Computed values

With r2SCAN+rVV10, we obtain for LaGd3O4Br4 (Amm2, #38) a mean Bader basin volume (La) of 19.1 Å³, a mean Bader basin volume (Gd) of 15.7 Å³, a mean Bader basin volume (O) of 12.3 Å³ and a mean Bader basin volume (Br) of 32.7 Å³.
With r2SCAN+rVV10, we obtain for Rb2NaZnBi2 (Ibam, #72) a mean Bader basin volume (Rb) of 33.1 Å³, a mean Bader basin volume (Na) of 10.9 Å³, a mean Bader basin volume (Zn) of 20.4 Å³ and a mean Bader basin volume (Bi) of 58.4 Å³.
With r2SCAN+U, we obtain for La2ZnVO6 (P2_1/c, #14) a mean Bader basin volume (La) of 17.4 Å³, a mean Bader basin volume (Zn) of 8.3 Å³, a mean Bader basin volume (V) of 6.7 Å³ and a mean Bader basin volume (O) of 12.0 Å³.
Calculations on CdGaSbTe (R3m, #160) with r2SCAN+rVV10 yield a mean Bader basin volume (Cd) of 24.6 Å³, a mean Bader basin volume (Ga) of 20.8 Å³, a mean Bader basin volume (Sb) of 39.1 Å³ and a mean Bader basin volume (Te) of 40.7 Å³.